Simulation summary

FePt6Al (P4/mmm); r²SCAN; mean Bader charge (Fe): 1.06 e; mean Bader charge (Pt): -0.54 e; mean Bader charge (Al): 2.18 e
C3H6BiN9O (P2_1/c, No. 14); r2SCAN+rVV10; elastic constant (C44): 14.3 GPa; elastic constant (C55): 6.2 GPa; elastic constant (C66): 9.1 GPa; elastic constant (C15): -1.3 GPa; elastic constant (C25): -0.7 GPa; elastic constant (C35): 3.5 GPa
Na2TcI8 (C2/m); r2SCAN+rVV10; magnetic moment: 0.00 μB/atom
CmMnPO (P4/nmm, No. 129); r2SCAN shifted to the HSE06 gap; refractive index at 589 nm (across c): 3.79; refractive index at 589 nm (along c): 3.23
FrSc(CO3)2 (C2/c); r²SCAN; electron effective mass: 1.10 m_e
PuScCa2O6 (P2_1/c, No. 14); r2SCAN shifted to the HSE06 gap; onset of direct absorption at 1 per μm: 3.20 eV; calculated onset above band gap: 0.08 eV; onset of direct absorption at 10 per μm: 5.12 eV; direct absorption at 589 nm: 0.00 per μm; efficiency of an ideal solar cell 0.5 μm thick by direct absorption: 1.6 %
UGdSr2O6 (Fm-3m, No. 225); r2SCAN+U; calculated band gap: 2.51 eV
GaMgF5 (C222_1, No. 20); r²SCAN; mean Bader basin volume (Mg): 4.6 Å³; mean Bader basin volume (Ga): 6.5 Å³; mean Bader basin volume (F): 13.1 Å³
Li3FrCl4 (Cmcm, No. 63); r²SCAN; mean Bader basin volume (Fr): 39.9 Å³; mean Bader basin volume (Li): 3.8 Å³; mean Bader basin volume (Cl): 33.9 Å³
EuCs4Cl6 (R-3c, No. 167); r2SCAN+rVV10; energy above hull: 7 meV/atom; cohesive energy: 3.69 eV/atom; density: 3.66 g/cm³
SnZr8 (I4/mmm, No. 139), recoil-free γ-ray resonance absorption by tin-119; r²SCAN; isomer shift against CaSnO3 or SnO2 (Sn): 1.54 mm/s; quadrupole splitting (Sn): 0.32 mm/s; field gradient Vzz (Sn): -3.91 ×10²¹ V/m²; field gradient's asymmetry (Sn): 0.00
Cr2O5 (dichromium pentoxide) (Cmcm, No. 63); r2SCAN+U+rVV10; largest spin moment within a sphere: 0.74 μB; mean spin splitting in the top 1 eV of filled states: 0.002 eV; mean spin splitting in the bottom 1 eV of empty states: 0.007 eV; best other order less best altermagnet: 0.1 meV per magnetic atom
PbV2O10P2 (P2_1/c, No. 14); r2SCAN+U; shear modulus: 31.2 GPa; Young's modulus: 82.9 GPa; Poisson ratio: 0.33; density: 4.66 g/cm³; hydrostatic bulk modulus: 78.8 GPa; universal anisotropy index: 1.2
CuPd6Fe5 (Immm, No. 71); r²SCAN; field gradient Vzz (Cu): -1.14 ×10²¹ V/m²; field gradient's asymmetry (Cu): 0.80; quadrupole coupling size (Cu): 6.07 MHz; highest NQR line (Cu): 3.34 MHz
TbNiAl (P-62m); r²SCAN; interband ε2 (3 eV): 14; interband ε2 (5 eV): 6.9
YDy2Cs3S6 (C2/m, No. 12); r2SCAN+rVV10; formation energy: -2.18 eV/atom
BaCaMgSe3 (Cmcm); HSE06; calculated band gap: 2.82 eV
PuInMnCl6 (P-31c, No. 163); r2SCAN+U; formation energy: -1.83 eV/atom
SnAu6Pd12 (R-3, No. 148); r²SCAN; states at the Fermi level per eV per atom of its element (Pd 4d): 0.71; states at the Fermi level per eV per atom of its element (Au 5d): 0.13; states at the Fermi level per eV per atom of its element (Sn 5s): 0.067; states at the Fermi level per eV per atom of its element (Sn 5p): 0.22
Y3S2 (R-3m, No. 166); r²SCAN; nearest neighbours (Y–S): 2.75 Å
NpFeCd2O6 (P-1, No. 2); r2SCAN+U; electrons per atom (filled shells, Np 5f): 3.6; band centre from the valence band top (filled shells, Np 5f): -2.95 eV; electrons per atom (filled shells, O 2p): 4.9; band centre from the valence band top (filled shells, O 2p): -3.85 eV
MnKCs2Cl6 (I4/mmm, No. 139); r2SCAN+U+rVV10; mean Bader charge (Cs): 0.88 e; mean Bader charge (K): 0.84 e; mean Bader charge (Mn): 1.64 e; mean Bader charge (Cl): -0.71 e
Np3LiCs2O12 (R-3m, No. 166); r²SCAN; calculated least direct gap with spin-orbit coupling: 0.75 eV
CsAg2InBr6 (R3); r2SCAN+rVV10; calculated band gap: 1.48 eV
SnGa (Pm-3m, No. 221); r²SCAN; electrons per atom (filled shells, Sn 5p): 2.2; band centre from the Fermi level (filled shells, Sn 5p): -3.50 eV
AcH(CN2) (Cmcm, No. 63); r2SCAN shifted to the HSE06 gap; onset of direct absorption at 1 per μm: 4.64 eV; calculated onset above band gap: 0.05 eV; onset of direct absorption at 10 per μm: 5.08 eV; direct absorption at 589 nm: 0.00 per μm; efficiency of an ideal solar cell 0.5 μm thick by direct absorption: 0.0 %
AuRhNiZr (Pmmm, No. 47); r²SCAN; volume: 15.3 Å³/atom
Ba2Ti3Nb4O18 (P21/c); r2SCAN+SOC; r2SCAN gap with the coupling: 3.22 eV
Al2Ir2Fe2MnTi (C2, No. 5); r²SCAN; sizes of spin moments (with spin-orbit coupling, Mn): 3.41 μB; sizes of spin moments (with spin-orbit coupling, Fe): 2.21 μB
MgTlTeI (P3m1, No. 156); r2SCAN+rVV10; band centre from the valence band top (filled shells, Te 5p): -1.74 eV; electrons per atom (filled shells, I 5p): 5.4; band centre from the valence band top (filled shells, I 5p): -2.17 eV
Na3FeSiO7B (P2_1/m, No. 11); HSE06; calculated least direct gap: 1.54 eV
Zn3Pt4Ca2Ge (P-4m2, No. 115); r²SCAN; states at the Fermi level per eV per atom of its element (Ca 3d): 0.25; states at the Fermi level per eV per atom of its element (Pt 5d): 0.20; states at the Fermi level per eV per atom of its element (Zn 3d): 0.010; states at the Fermi level per eV per atom of its element (Ge 4s): 0.052; states at the Fermi level per eV per atom of its element (Ge 4p): 0.67